Simulation summary

hexagonal barium chloride, temperature: 300 by Boltzmann equation in PET-MAD, on a structure that the potential relaxed and DFT didn't => mean lattice thermal conductivity at 300 K by the Boltzmann equation in a learned potential 0.70 W/(m K), lattice thermal conductivity in its best direction at 300 K by the Boltzmann equation in a learned potential 0.73 W/(m K), lattice thermal conductivity in its worst direction at 300 K by the Boltzmann equation in a learned potential 0.69 W/(m K), ratio of the best direction's lattice thermal conductivity to the worst's at 300 K by the Boltzmann equation in a learned potential 1.05, mean lattice thermal conductivity with one isotope of each element at 300 K by the Boltzmann equation in a learned potential 0.71 W/(m K), mean width of the phonons, as a share of their frequency, at 300 K by the Boltzmann equation in a learned potential 6.9 %
Nd2Ge2O7 (neodymium pyrogermanate) (P21/c, #14), temperature: 300 by Boltzmann equation in PET-OMat, on a structure that the potential relaxed and DFT didn't => mean lattice thermal conductivity at 300 K by the Boltzmann equation in a learned potential 2.10 W/(m K), lattice thermal conductivity in its best direction at 300 K by the Boltzmann equation in a learned potential 2.45 W/(m K), lattice thermal conductivity in its worst direction at 300 K by the Boltzmann equation in a learned potential 1.82 W/(m K), ratio of the best direction's lattice thermal conductivity to the worst's at 300 K by the Boltzmann equation in a learned potential 1.35, mean lattice thermal conductivity with one isotope of each element at 300 K by the Boltzmann equation in a learned potential 2.11 W/(m K), mean width of the phonons, as a share of their frequency, at 300 K by the Boltzmann equation in a learned potential 2.4 %
TbAgTe2 (P212121, #19), temperature: 300 by Boltzmann equation in PET-OMat, on a structure that the potential relaxed and DFT didn't => mean lattice thermal conductivity at 300 K by the Boltzmann equation in a learned potential 0.70 W/(m K), lattice thermal conductivity in its best direction at 300 K by the Boltzmann equation in a learned potential 0.72 W/(m K), lattice thermal conductivity in its worst direction at 300 K by the Boltzmann equation in a learned potential 0.69 W/(m K), ratio of the best direction's lattice thermal conductivity to the worst's at 300 K by the Boltzmann equation in a learned potential 1.05, mean lattice thermal conductivity with one isotope of each element at 300 K by the Boltzmann equation in a learned potential 0.70 W/(m K), mean width of the phonons, as a share of their frequency, at 300 K by the Boltzmann equation in a learned potential 6.2 %
SrTeS2 (P-421m, #113), temperature: 300 by Boltzmann equation in PET-MAD (on a structure that the potential relaxed and DFT didn't) => mean lattice thermal conductivity at 300 K by the Boltzmann equation in a learned potential 1.10 W/(m K), lattice thermal conductivity in its best direction at 300 K by the Boltzmann equation in a learned potential 1.50 W/(m K), lattice thermal conductivity in its worst direction at 300 K by the Boltzmann equation in a learned potential 0.90 W/(m K), ratio of the best direction's lattice thermal conductivity to the worst's at 300 K by the Boltzmann equation in a learned potential 1.76, mean lattice thermal conductivity with one isotope of each element at 300 K by the Boltzmann equation in a learned potential 1.10 W/(m K), mean width of the phonons, as a share of their frequency, at 300 K by the Boltzmann equation in a learned potential 5.5 %
Ag2CdSiO4 (P2/c, #13), temperature: 300 by Boltzmann equation in PET-MAD, on a structure that the potential relaxed and DFT didn't => mean lattice thermal conductivity at 300 K by the Boltzmann equation in a learned potential 1.94 W/(m K), lattice thermal conductivity in its best direction at 300 K by the Boltzmann equation in a learned potential 2.70 W/(m K), lattice thermal conductivity in its worst direction at 300 K by the Boltzmann equation in a learned potential 1.47 W/(m K), ratio of the best direction's lattice thermal conductivity to the worst's at 300 K by the Boltzmann equation in a learned potential 1.84, mean lattice thermal conductivity with one isotope of each element at 300 K by the Boltzmann equation in a learned potential 1.95 W/(m K), mean width of the phonons, as a share of their frequency, at 300 K by the Boltzmann equation in a learned potential 3.5 %
KLaSe2 (Fd-3m, #227), temperature: 300 by Boltzmann equation in PET-MAD, on a structure that the potential relaxed and DFT didn't => mean lattice thermal conductivity at 300 K by the Boltzmann equation in a learned potential 2.16 W/(m K), lattice thermal conductivity in its best direction at 300 K by the Boltzmann equation in a learned potential 2.16 W/(m K), lattice thermal conductivity in its worst direction at 300 K by the Boltzmann equation in a learned potential 2.16 W/(m K), ratio of the best direction's lattice thermal conductivity to the worst's at 300 K by the Boltzmann equation in a learned potential 1.00, mean lattice thermal conductivity with one isotope of each element at 300 K by the Boltzmann equation in a learned potential 2.19 W/(m K), mean width of the phonons, as a share of their frequency, at 300 K by the Boltzmann equation in a learned potential 1.3 %
CsRbPt3Se4 (Fmm2, #42), temperature: 300 by Boltzmann equation in PET-MAD, on a structure that the potential relaxed and DFT didn't => mean lattice thermal conductivity at 300 K by the Boltzmann equation in a learned potential 1.00 W/(m K), lattice thermal conductivity in its best direction at 300 K by the Boltzmann equation in a learned potential 1.53 W/(m K), lattice thermal conductivity in its worst direction at 300 K by the Boltzmann equation in a learned potential 0.21 W/(m K), ratio of the best direction's lattice thermal conductivity to the worst's at 300 K by the Boltzmann equation in a learned potential 7.41, mean lattice thermal conductivity with one isotope of each element at 300 K by the Boltzmann equation in a learned potential 1.00 W/(m K), mean width of the phonons, as a share of their frequency, at 300 K by the Boltzmann equation in a learned potential 2.8 %
NaBi2InO6 (P3, #143), temperature: 300 by Boltzmann equation in PET-MAD, on a structure that the potential relaxed and DFT didn't => mean lattice thermal conductivity at 300 K by the Boltzmann equation in a learned potential 2.01 W/(m K), lattice thermal conductivity in its best direction at 300 K by the Boltzmann equation in a learned potential 2.07 W/(m K), lattice thermal conductivity in its worst direction at 300 K by the Boltzmann equation in a learned potential 1.97 W/(m K), ratio of the best direction's lattice thermal conductivity to the worst's at 300 K by the Boltzmann equation in a learned potential 1.05, mean lattice thermal conductivity with one isotope of each element at 300 K by the Boltzmann equation in a learned potential 2.01 W/(m K), mean width of the phonons, as a share of their frequency, at 300 K by the Boltzmann equation in a learned potential 4.0 %
Rb4CdP2 (R-3m), temperature: 300 by Boltzmann equation in PET-MAD (on a structure that the potential relaxed and DFT didn't) => mean lattice thermal conductivity at 300 K by the Boltzmann equation in a learned potential 0.90 W/(m K), lattice thermal conductivity in its best direction at 300 K by the Boltzmann equation in a learned potential 0.90 W/(m K), lattice thermal conductivity in its worst direction at 300 K by the Boltzmann equation in a learned potential 0.80 W/(m K), ratio of the best direction's lattice thermal conductivity to the worst's at 300 K by the Boltzmann equation in a learned potential 1.12, mean lattice thermal conductivity with one isotope of each element at 300 K by the Boltzmann equation in a learned potential 0.90 W/(m K), mean width of the phonons, as a share of their frequency, at 300 K by the Boltzmann equation in a learned potential 4.4 %
InO (indium monoxide) (I4/mmm, #139), temperature: 300 by Boltzmann equation in PET-MAD, on a structure that the potential relaxed and DFT didn't => mean lattice thermal conductivity at 300 K by the Boltzmann equation in a learned potential 13.37 W/(m K), lattice thermal conductivity in its best direction at 300 K by the Boltzmann equation in a learned potential 14.94 W/(m K), lattice thermal conductivity in its worst direction at 300 K by the Boltzmann equation in a learned potential 10.23 W/(m K), ratio of the best direction's lattice thermal conductivity to the worst's at 300 K by the Boltzmann equation in a learned potential 1.46, mean lattice thermal conductivity with one isotope of each element at 300 K by the Boltzmann equation in a learned potential 13.38 W/(m K), mean width of the phonons, as a share of their frequency, at 300 K by the Boltzmann equation in a learned potential 2.5 %
RbBiTe2 (R-3m), temperature: 300 by Boltzmann equation in PET-MAD, on a structure that the potential relaxed and DFT didn't => mean lattice thermal conductivity at 300 K by the Boltzmann equation in a learned potential 1.26 W/(m K), lattice thermal conductivity in its best direction at 300 K by the Boltzmann equation in a learned potential 1.32 W/(m K), lattice thermal conductivity in its worst direction at 300 K by the Boltzmann equation in a learned potential 1.15 W/(m K), ratio of the best direction's lattice thermal conductivity to the worst's at 300 K by the Boltzmann equation in a learned potential 1.15, mean lattice thermal conductivity with one isotope of each element at 300 K by the Boltzmann equation in a learned potential 1.27 W/(m K), mean width of the phonons, as a share of their frequency, at 300 K by the Boltzmann equation in a learned potential 4.7 %
La2O2(SO4) (lanthanum oxysulfate) (C2/c, #15), temperature: 300 by Boltzmann equation in PET-MAD, on a structure that the potential relaxed and DFT didn't => mean lattice thermal conductivity at 300 K by the Boltzmann equation in a learned potential 2.73 W/(m K), lattice thermal conductivity in its best direction at 300 K by the Boltzmann equation in a learned potential 3.25 W/(m K), lattice thermal conductivity in its worst direction at 300 K by the Boltzmann equation in a learned potential 1.71 W/(m K), ratio of the best direction's lattice thermal conductivity to the worst's at 300 K by the Boltzmann equation in a learned potential 1.90, mean lattice thermal conductivity with one isotope of each element at 300 K by the Boltzmann equation in a learned potential 2.75 W/(m K), mean width of the phonons, as a share of their frequency, at 300 K by the Boltzmann equation in a learned potential 3.3 %
Ba3Br4Cl2 (Amm2, #38), temperature: 300 by Boltzmann equation in PET-MAD, on a structure that the potential relaxed and DFT didn't => mean lattice thermal conductivity at 300 K by the Boltzmann equation in a learned potential 0.77 W/(m K), lattice thermal conductivity in its best direction at 300 K by the Boltzmann equation in a learned potential 0.82 W/(m K), lattice thermal conductivity in its worst direction at 300 K by the Boltzmann equation in a learned potential 0.73 W/(m K), ratio of the best direction's lattice thermal conductivity to the worst's at 300 K by the Boltzmann equation in a learned potential 1.14, mean lattice thermal conductivity with one isotope of each element at 300 K by the Boltzmann equation in a learned potential 0.77 W/(m K), mean width of the phonons, as a share of their frequency, at 300 K by the Boltzmann equation in a learned potential 3.8 %
Fe3RuTe8 (R-3), temperature: 300 by Boltzmann equation in PET-MAD, on a structure that the potential relaxed and DFT didn't => mean lattice thermal conductivity at 300 K by the Boltzmann equation in a learned potential 9.81 W/(m K), lattice thermal conductivity in its best direction at 300 K by the Boltzmann equation in a learned potential 9.85 W/(m K), lattice thermal conductivity in its worst direction at 300 K by the Boltzmann equation in a learned potential 9.73 W/(m K), ratio of the best direction's lattice thermal conductivity to the worst's at 300 K by the Boltzmann equation in a learned potential 1.01, mean lattice thermal conductivity with one isotope of each element at 300 K by the Boltzmann equation in a learned potential 10.23 W/(m K), mean width of the phonons, as a share of their frequency, at 300 K by the Boltzmann equation in a learned potential 0.6 %
Na2PdO3 (C2/m, #12), temperature: 300 by Boltzmann equation in PET-MAD (on a structure that the potential relaxed and DFT didn't) => mean lattice thermal conductivity at 300 K by the Boltzmann equation in a learned potential 11.30 W/(m K), lattice thermal conductivity in its best direction at 300 K by the Boltzmann equation in a learned potential 15.60 W/(m K), lattice thermal conductivity in its worst direction at 300 K by the Boltzmann equation in a learned potential 6.40 W/(m K), ratio of the best direction's lattice thermal conductivity to the worst's at 300 K by the Boltzmann equation in a learned potential 2.45, mean lattice thermal conductivity with one isotope of each element at 300 K by the Boltzmann equation in a learned potential 11.50 W/(m K), mean width of the phonons, as a share of their frequency, at 300 K by the Boltzmann equation in a learned potential 1.0 %
K2LiAgTe2 (Cmce, #64), temperature: 300 by Boltzmann equation in PET-MAD, on a structure that the potential relaxed and DFT didn't => mean lattice thermal conductivity at 300 K by the Boltzmann equation in a learned potential 0.74 W/(m K), lattice thermal conductivity in its best direction at 300 K by the Boltzmann equation in a learned potential 0.80 W/(m K), lattice thermal conductivity in its worst direction at 300 K by the Boltzmann equation in a learned potential 0.64 W/(m K), ratio of the best direction's lattice thermal conductivity to the worst's at 300 K by the Boltzmann equation in a learned potential 1.25, mean lattice thermal conductivity with one isotope of each element at 300 K by the Boltzmann equation in a learned potential 0.75 W/(m K), mean width of the phonons, as a share of their frequency, at 300 K by the Boltzmann equation in a learned potential 3.7 %